* PdBr3 (No. 12), isolated sheet, 2 layers: r2SCAN+D3(BJ) (remark: doubtful: the cells may differ in a second way, such as a distortion that only some of them made, so their differences needn't come from the stated change) cleavage energy 0.27 J/m2
* Cu3SrBa2As3 (No. 155): PBEsol bulk modulus 61 GPa
* Pd4Sc2LaMg (No. 166), (11-20) surface, 4.6 Å film: HSE06 work function 3.10 eV
* ZrS, (100)-cut slab, about 9 Å thick, with Te for the outermost S: HISS density of states within about 0.2 eV of the Fermi level 0.600 states/eV per atom
* CoRuCaSi2 (No. 119), neutral point defect V_Ca, 25-atom cell, from the pure elements: AM05 (remark: doubtful: it includes the strain energy of another functional's geometry) formation energy 3.84 eV
* RuTi2 (No. 139), (100) surface, 4.6 Å film: vdW-DF-cx theoretical band gap 0.00 eV
* Ir8Mg, (110)-cut slab, about 12 Å thick ({100} on the underlying cubic axes): SG4 density of states within about 0.2 eV of the Fermi level 1.121 states/eV per atom
* ZnCd2MgS4 (No. 160), (11-20) surface, 8.0 Å film: r²SCAN electron affinity 3.78 eV